DFT results

r²SCAN gives diffusion of the pair of substitutional Mn and a vacancy on Ru sites along the Σ3 (111)[1-10] symmetric tilt grain boundary in CsCl-type RuAl (remark: not checked against measurements) a defect formation energy at the boundary minus that of the same defect in bulk RuAl of -0.75 eV.